Computed values

Within ωB97M-V//ωB97X-D3(BJ), the gas-phase silylation Ir(cod)Cp + SiH4 → Ir(SiH3)(cod) + CpH (cod: 1,5-cyclooctadiene) is found to have a Eckart tunneling factor at the highest transition state (100 °C) of 1, a Eckart tunneling factor at the highest transition state (200 °C) of 1, a Eckart tunneling factor at the highest transition state (300 °C) of 1 and a Eckart tunneling factor at the highest transition state (400 °C) of 1. Within ωB97M-V//ωB97X-D3(BJ), the gas-phase abstraction WH2Cp2 + O → WHCp2 + OH is found to have a Eckart tunneling factor at the highest transition state (100 °C) of 1, a Eckart tunneling factor at the highest transition state (200 °C) of 1, a Eckart tunneling factor at the highest transition state (300 °C) of 1 and a Eckart tunneling factor at the highest transition state (400 °C) of 1. Within ωB97M-V//ωB97X-D3(BJ), the abstraction IrH(PF₃)₄(g) + NH₂(g) → Ir(PF₃)₄(g) + NH₃(g) is found to have a Eckart tunneling factor at the highest transition state (100 °C) of 1, a Eckart tunneling factor at the highest transition state (200 °C) of 1, a Eckart tunneling factor at the highest transition state (300 °C) of 1 and a Eckart tunneling factor at the highest transition state (400 °C) of 1. Within ωB97M-V//ωB97X-D3(BJ) (ωB97X-V for some structures), the gas-phase insertion reaction of SiF₂ with W(CH₃)₆ giving W(SiF₂CH₃)(CH₃)₅ is found to have a Eckart tunneling factor at the highest transition state (100 °C) of 1, a Eckart tunneling factor at the highest transition state (200 °C) of 1, a Eckart tunneling factor at the highest transition state (300 °C) of 1 and a Eckart tunneling factor at the highest transition state (400 °C) of 1. gas-phase abstraction from Al(C₂H₅)₃ by atomic hydrogen to form Al(C₂H₄)(C₂H₅)₂ and H₂ was studied in ωB97M-V//ωB97X-D3(BJ), where its Eckart tunneling factor at the highest transition state (100 °C) equals 1.3, its Eckart tunneling factor at the highest transition state (200 °C) equals 1.2, its Eckart tunneling factor at the highest transition state (300 °C) equals 1.1 and its Eckart tunneling factor at the highest transition state (400 °C) equals 1.1. Within ωB97M-V//ωB97X-D3(BJ), the addition channel of the gas-phase RuO₄ + HF reaction leading to RuO₃(OH)F is found to have a Eckart tunneling factor at the highest transition state (100 °C) of 1.4, a Eckart tunneling factor at the highest transition state (200 °C) of 1.2, a Eckart tunneling factor at the highest transition state (300 °C) of 1.2 and a Eckart tunneling factor at the highest transition state (400 °C) of 1.1. Within ωB97M-V//ωB97X-D3(BJ), the gas-phase reaction Hf(CH3)2Cp2 + Si(OH)3(Si(OH)3) → Hf(Si(OH)3)(CH3)2Cp + Si(OH)3(cyclo[CHCHCHCHCH]) (second reactant: a molecular model of an oxygen vacancy, which is an Si-Si bond; surface modeled: silica) (remark: another of the model's groups binds in the highest saddle, which may lie too low) is found to have a Eckart tunneling factor at the highest transition state (100 °C) of 1, a Eckart tunneling factor at the highest transition state (200 °C) of 1, a Eckart tunneling factor at the highest transition state (300 °C) of 1 and a Eckart tunneling factor at the highest transition state (400 °C) of 1. Within ωB97M-V//ωB97X-D3(BJ), gas-phase abstraction from Ga(C₂H₅)₃ by atomic bromine to form Ga(C₂H₄)(C₂H₅)₂ and HBr is found to have a Eckart tunneling factor at the highest transition state (100 °C) of 1, a Eckart tunneling factor at the highest transition state (200 °C) of 1, a Eckart tunneling factor at the highest transition state (300 °C) of 1 and a Eckart tunneling factor at the highest transition state (400 °C) of 1.